## MgCu2-type ZrW2(110) deposited on cubic GaP(110)
r²SCAN+rVV10 with HSE06 band edges results
remark: this method failed a lab check: a barrier's change between two metals on one substrate
electron barrier: 1.58 eV
hole barrier: 0.63 eV

## antimony replacing silicon at the interface between NiSi2(001) and Si(001), 1.69·10¹⁴ at./cm²
r²SCAN results
remark: an idealized interface; this method failed its lab check
segregation energy (from the interior of Si): -0.21 eV
segregation energy (from the interior of NiSi2): -1.23 eV
partition energy (inside NiSi2 less inside Si): 1.02 eV

## TiAl/ZnTe(110) interface
r²SCAN results
interface energy: 0.85 J/m²

## CuAu(101) on TiSi2(001) (C49 structure)
r²SCAN+rVV10 results
work of separation: 2.67 J/m²
work of adhesion (at most twice the metal's surface energy): 2.67 J/m²
spacing: 2.02 Å

## trigonal Mg(OH)2(0001)/monolayer MoS2 stack
r²SCAN+rVV10 results
remark: an idealized interface; this method failed its lab check
inverse interface capacitance with frozen ions: 7.5 m²/F
added equivalent oxide thickness with frozen ions: 2.6 Å

## YGa2/GaSb(001) interface
r²SCAN with HSE06 band edges results
remark: this method failed its lab check
electron barrier: 0.18 eV
hole barrier: 0.36 eV

## P-3m1 PtSe2(0001) on Fm-3m PtIn2(111)
r²SCAN+rVV10 results
work of separation: 0.83 J/m²
shortest distance across: 2.65 Å
contact potential: 0.80 eV

## junction between β-In0.25Ga1.75O3 and β-Al0.25Ga1.75O3 grown on β-In0.25Ga1.75O3(010)
a dielectric-dependent hybrid + SOC results
remark: this method failed a lab check: barrier for holes
hole barrier from the first layer into the second: -0.104 eV

## orthorhombic Ag3Sn(100)/hexagonal AlN(10-10) stack
r²SCAN+rVV10 results
remark: this method failed a lab check: work of separation
work of separation: 1.58 J/m²

## rhombohedral KYS2(0001)/zircon-type YVO4(100) stack
r²SCAN+rVV10 results
work of separation: 0.27 J/m²
shortest distance across: 2.76 Å
interface dipole: -2.18 eV

## D019 Ti3Al(10-10) deposited on cubic BAs(110)
r²SCAN+rVV10 with HSE06 band edges results
remark: this method failed a lab check: a barrier's change between two metals on one substrate
electron barrier: 0.88 eV
hole barrier: 0.88 eV

## Fm-3m Al(111) on P63/m Si3N4(0001)
r²SCAN+rVV10 with HSE06 band edges results
remark: this method failed a lab check: a barrier's change between two metals on one substrate
electron barrier: 3.79 eV
hole barrier: 2.00 eV